Computed values

r²SCAN predicts that an interstitial Pt atom (Pt_{i}) in Ge (germanium) (in the lowest form on its migration path) (remark: this method missed its lab check) has a relaxation volume (charge 0) of 17.7 Å³.
DD-r2SCAN predicts that the N-C pair (N_{C}–C_{i}) in C (carbon) in Fd-3m (in its lowest form at each charge) has a relaxation volume (charge 0) of 9.8 Å³, a slope of the formation energy with tensile biaxial strain in the (001) plane (charge 0, minimum over orientations) of -710 meV/%, a slope of the formation energy with tensile biaxial strain in the (001) plane (charge 0, maximum over orientations) of -120 meV/%, a slope of the formation energy with tensile strain under uniaxial stress along [110] (charge 0, minimum over orientations) of -352 meV/% and a slope of the formation energy with tensile strain under uniaxial stress along [110] (charge 0, maximum over orientations) of -49 meV/%.